V_O near the a-ZrO$_2$/a-SiO$_2$ interface, at a depth of 0.6 Å in amorphous ZrO$_2$ from interface 2, with 1 Si and 2 Zr nearest neighbors by TASK (remark: one site in one model; shallow levels aren't counted; the defect moves or rebonds away from this site; includes a wider rearrangement of the stack; a lower structure may be missing) => equilibrium charge state for E$_F$ = E$_{VBM}$ of a-ZrO$_2$ 2 e, stable charge state at the CBM of amorphous ZrO$_2$ -2 e
3C-SiC (F-43m) with V on 3.12% of the C sites (1.5×10²¹ cm⁻³), periodic array of neutral dopants, at the undoped r2SCAN lattice, site symmetry 3m, no spin-orbit coupling by TASK on r2SCAN geometries (remark: not checked against measurements; the valence band edge is ill-defined) => calculated mean energy of the second-lowest spin-majority V d level within the gap, measured from the valence-band maximum 1.46 eV, calculated bottom of the second-lowest majority-spin V d level in the gap (above the valence band edge) 1.14 eV, calculated top of the second-lowest majority-spin V d level in the gap (above the valence band edge) 1.61 eV, filling of the second majority-spin V d level in the gap, counted from the bottom 100 %, share on V of the second-lowest majority-spin V d level in the gap 64 %
aqueous conversion of [Ag(C2H7NO)2]⁺ (T-shaped, singlet, ligand bound by 1 alcohol OH and 2 amine N, protonated at alcohol O and coordinated alcohol O) to [Ag(C2H7NO)2]⁺ (linear, singlet, ligand bound by 2 amine N, protonated at alcohol O ×2), ligand, in any protonation state: ethanolamine by ωB97M-V/SMD//B3LYP-D4 with 12 explicit outer waters and a learned potential's vibrations (remark: not checked against measurements; unsure by about 10 kJ/mol) => standard free energy change ΔG° at 25 °C 1.0 kJ/mol
amorphous In-Ga oxide (In:Ga = 2:1), In atom (bonded to 6 O; 2.32 Å from the defect) at interstitial H (charge +1; as a hydroxyl; nearest metals In at 2.3 Å, In at 2.6 Å, In at 2.7 Å, In at 2.7 Å and Ga at 3.0 Å) by r2SCAN (remark: not checked against measurements; a learned potential made the glass; without the cell's charged background, about 0.2 eV higher per unit of positive charge; with the core hole its sign may differ) => initial-state chemical shift of the In 1s binding energy from its mean in the defect-free film -0.20 eV, initial-state indium 1s core-electron binding energy minus that of the same atom without the defect 0.32 eV
amorphous phase of In-Ga-Zn-O with 1:2:1 cation stoichiometry, O vacancy holding one H (charge -1; with two electrons trapped on metals) by r2SCAN (remark: not checked against measurements; a learned potential made the glass; without the cell's charged background, about 0.2 eV higher per unit of positive charge; with the core hole its sign may differ; some sites may ionize in a larger cell; some sites aren't minima in HSE06; some sites include a lasting rearrangement of the glass; most sites are probably less stable than at charge +1) => initial-state ΔE$_B$(O 1s) (mean for the defect's O neighbors within 4 Å, referenced to the same atoms in the defect-free cell, averaged over 28 sites) -0.08 eV, initial-state chemical shift of the O 1s binding energy (average for neighbouring O atoms up to 4 Å from the defect, relative to their own defect-free values, lower end of the range over 28 sites) -0.27 eV, initial-state O 1s binding energy shift (averaged over O atoms within 4 Å of the defect, relative to the same atoms in the defect-free structure, maximum of 28 sites) 0.11 eV
hexagonal lanthanum oxide, substitutional Al impurity at the La site paired with a substitutional Sr impurity at the La site (AlLa–SrLa), charge 0, spin 1/2, about C1 symmetry, nucleus: La with 7 O at 2.33 to 2.70 Å, 2.63 Å from the atom with the most spin by PBEsol on HSE06 geometries (remark: a lower, rearranged state exists; the isotropic part lacks core polarization) => isotropic hyperfine constant a$_{iso}$ of ¹³⁹La -11.6 MHz, anisotropic ¹³⁹La hyperfine coupling constant b (A∥ = a + 2b) 24.3 MHz
amorphous indium-zinc oxide (1:2 In:Zn), O atom (bonded to 2 In and 2 Zn; 3.29 Å from the defect) at an O vacancy holding one H (charge +1; as H on metal; the missing O was bonded to 4 Zn; nearest metals Zn at 1.8 Å, Zn at 1.8 Å, Zn at 2.0 Å, Zn at 2.4 Å and Zn at 3.1 Å) by HSE06 on r2SCAN geometries (remark: such values missed their lab check; a learned potential made the glass) => ¹⁷O QCC (C_Q) 1.45 MHz
amorphous In-Zn oxide (In:Zn = 1:3), O atom (bonded to 3 In and 1 Zn at 2.07 to 2.26 Å), defect-free, quenched sample 6 by LAK on r2SCAN geometries (remark: such values missed their lab check; a learned potential made the glass) => ¹⁷O QCC (C_Q) -2.14 MHz
sinoite (disilicon dinitride oxide), substitutional Ni impurity at the Si site (NiSi), charge -1, spin 3/2, about C1 symmetry, nucleus: Si with 1 O at 1.63 Å and 3 N at 1.68 to 1.73 Å, 3.0 Å from the atom with the most spin by DD-PBE0 on HSE06 geometries => spin density integrated over the atom's Voronoi cell 0.007 electrons
V_O + 2 H near the a-HfO$_2$/a-SiO$_2$ interface, 2.7 angstroms inside the HfO$_2$ (amorphous) from interface 1 by HSE06 (remark: one site in one model; a metastable level; the passivant doesn't stay bonded at the defect; this method missed its lab check) => E$_t$ − E$_v$ (+4/+3), a-HfO$_2$ 3.93 eV, E$_t$ − E$_v$ (+3/+2), a-HfO$_2$ 1.33 eV
amorphous Ga-Zn oxide (Ga:Zn = 1:2), O atom (bonded to 1 Ga and 2 Zn; 2.35 Å from the defect) at interstitial H (charge +1; as a hydroxyl; nearest metals Ga at 2.5 Å, Zn at 2.6 Å, Zn at 2.7 Å, Ga at 2.8 Å and Zn at 3.0 Å) by r2SCAN (remark: such values missed their lab check; a learned potential made the glass; includes a lasting rearrangement of the glass; the sign means little, as η is near 1) => ¹⁷O QCC (C_Q) -3.92 MHz, EFG tensor asymmetry 0.97
in-plane Ta diffusion along the coincidence interface between Rh(111) and Si-terminated 3C-SiC(111), domain-matched at 4:3 surface unit cells, 30° twist, SiC carrying strains of 0.7% and 0.7% by RPBE (remark: the same calculation in r2SCAN missed its lab check; an idealized interface) => E$_{seg}$ relative to the most stable bulk Rh site (negative = bound) -0.12 eV